Calculated properties

SrAuCuSi2 (I-4m2, tetragonal), nickel at the copper position (Ni_Cu), 1/5 substitution | rMS-RPBEl | density of states within about 0.4 eV of the Fermi energy: 0.365 states/eV per atom
AgAl3 (P4/nmm), (100) surface, 7.2 Å film | r2SCAN+D4 | surface formation energy: 1.2 J/m2
beta-TaNO, platinum at the tantalum position (Pt_Ta), 1/8 substitution | hybrid DFT (HSE06) | substitution energy E_sub: 9.0 eV
orthorhombic CaVO3, scandium at the calcium position (Sc_Ca), 1/8 substitution | HSE12 | largest atomic spin magnetic moment: 1.213 Bohr magnetons
Pd3Ag5 (Cmmm, orthorhombic), neutral palladium monovacancy (V_Pd) (next to 10 Ag and 2 Pd), 32-atom simulation cell | hybrid DFT (HSE06) | density of states within about 0.4 eV of the Fermi energy: 0.244 states/eV per atom
Mg3Pd2In(110) surface (P4/mmm, tetragonal), 6.6 Å thick | DFT (r2SCAN) | mean NN distance: 2.762 Å | height difference between the highest and lowest nuclei in the film: 4.954 Å | shortest nearest-neighbor distance: 2.602 Å
BaLaNiBiO6 (Cm, monoclinic), neutral oxygen monovacancy (V_O) (site 3 of 4), 30-atom simulation cell | DFT (r2SCAN) (remark: doubtful: the cells may be in different spin or electronic states, so their differences needn't come from the stated change) | net spin magnetic moment per cell: 6 Bohr magnetons
LaScNiP2 (P6_3mc, hexagonal), neutral lanthanum monovacancy (V_La), 30-atom simulation cell | DFT (LDA) | density of states within about 0.4 eV of the Fermi energy: 0.426 states/eV per atom